First-principles data

[GGA-PBEsol] Ir (space group Fm-3m), step along [010] on the (100) surface, unreconstructed, one layer high, from the vicinal (401) surface with terraces 7.7 Å wide: reduction in step energy per period due to relaxation = 157 meV, excess broken bonds over the flat terrace per repeat unit of the step edge (bond length ≤ 3.25 Å) = 2, translational period parallel to the ledge = 3.84 Å, step height = 1.92 Å
[GGA-PBEsol] Ru (space group P63/mmc), step along [-12-10] (that of faces tilted towards (0001)) on the (10-11) surface, unreconstructed, terrace ending in a close pair of planes, one layer high, from the vicinal (20-23) surface with terraces 10.8 Å wide, second lowest-energy edge termination in PBEsol, whose least coordinated atom is Ru with 7 neighbours: reduction in step energy per period due to relaxation = 71 meV, excess broken bonds over the flat terrace per repeat unit of the step edge (bond length ≤ 3.15 Å) = 1.38, translational period parallel to the ledge = 2.69 Å, step height = 2.04 Å
[GGA-PBEsol] Al1 Ru1 (space group Pm-3m), ledge along [011] on the (100) surface terminated by the Al layer, unreconstructed, one layer high, from the vicinal (5 -1 1) surface with terraces 10.5 Å wide, second lowest-energy edge termination in PBEsol at midway chemical potentials, whose least coordinated atom is Al with 4 neighbours, with 1 more Al atom per period than the crystal and its terraces would have: reduction in step energy per period due to relaxation = -64 meV, excess broken bonds over the flat terrace per repeat unit of the step edge (bond length ≤ 3.09 Å) = 12, translational period parallel to the ledge = 4.21 Å, step height = 2.98 Å
[GGA-PBEsol] Ni1 Si2, B-steps, running along a close-packed direction with triangular microfacets, on the (111) surface, fluorite structure, unreconstructed, full Si-Ni-Si trilayer termination, stoichiometric single-layer step on vicinal (553), terrace width 14.3 Å, most stable edge in PBEsol at midpoint chemical potentials, lowest-coordinated edge atom 6-fold Ni: reduction in step energy per period due to relaxation = 178 meV, excess broken bonds over the flat terrace per repeat unit of the step edge (bond length ≤ 2.80 Å) = 1.33, translational period parallel to the ledge = 3.81 Å, step height = 3.11 Å
[GGA-PBEsol] Al1 Ni1 (space group Pm-3m), ledge along [010] on the (100) surface terminated by the Al layer, (401) vicinal model, 11.4 Å terrace width, non-reconstructed one-layer step, energetically preferred edge termination in PBEsol halfway between the chemical potential limits, 8-coordinate Al as its lowest-coordinated atom, aluminum deficiency of 0.5 atoms per edge repeat referenced to crystal and terraces: reduction in step energy per period due to relaxation = 101 meV, excess broken bonds over the flat terrace per repeat unit of the step edge (bond length ≤ 2.98 Å) = 2, translational period parallel to the ledge = 2.86 Å, step height = 2.86 Å